LaH₂I (R3̄m), ultrathin sheet, 2 monolayers
functional: r²SCAN+rVV10
cleavage energy: 0.22 J/m^2

CaMn₂NAs (Cmcm), neutral As monovacancy (VAs), 30 atoms/cell
functional: BEEF-vdW
net spin magnetization integrated over the cell: 0.995 μ_B
largest local magnetic moment (spin contribution): 3.451 μ_B

ordered Zr₀.₅Ti₀.₅PtSi (R3m), neutral Pt monovacancy (VPt) (next to 4 Si, 3 Ti and 1 Zr), 24-atom supercell, elemental reference states
functional: rSCAN
remark: doubtful: it includes the strain energy of another functional's geometry
defect formation enthalpy ΔHf: 3.71 eV

La₂NSeF(1 1 0) slab (C2/m), 11.4 Å slab
functional: r²SCAN+SOC
remark: doubtful: it includes the strain energy of another functional's geometry
specific surface energy: 0.90 J/m^2

Hf4AuS8 (F-43m), (001) surface, 10.4 Å film
functional: PET-OMat-S (machine-learned potential)
specific surface energy: 0.28 J/m^2

ordered Ta₁.₅Nb₀.₅TiC₃ (P3m1), neutral C monovacancy (VC) (site 2 of 6), 48-atom supercell, elemental reference states
functional: r²SCAN+SOC
remark: doubtful: it includes the strain energy of another functional's geometry
defect formation enthalpy ΔHf: 0.82 eV

V₅Al₃(1 0 0) slab (I4/mmm), 7.3 Å slab
functional: PBEsol
work function Φ: 4.52 eV

Cu₂CdSnS₂Se₂ (C2), As substituting for Se (AsSe), 1-in-8 replacement
functional: r2SCAN
a-axis length: 12.56 angstrom
length of lattice vector b: 5.685 angstrom
cell length c: 5.708 angstrom
doped-site bond distance d_avg, averaged over the 4 nearest neighbours: 2.474 angstrom
volume change per atom: -0.162 %

SnZrNb₂S₈ (P3m1), Pb substituting for Sn (PbSn), 1-in-4 replacement
functional: LDA
remark: doubtful: it includes the strain energy of another functional's geometry
substitution energy: 1.58 eV

Cu₂ZnSnSe₃Te (Cm), As substituting for Te (AsTe), 1-in-4 replacement
functional: r2SCAN
density of states within about 0.4 eV of the Fermi energy: 0.267 states/eV per atom

SrMg₂PtGa (I4mm)
functional: r2SCAN
density of states within about 0.2 eV of the Fermi energy: 0.504 states/eV per atom

Mg3Ag4Al (R-3m), neutral Al-on-Ag antisite (next to 6 Ag, 1 Al and 7 Mg), 32-atom cell
functional: r²SCAN+D3(BJ)
density of states within about 0.4 eV of the Fermi energy: 0.236 states/eV per atom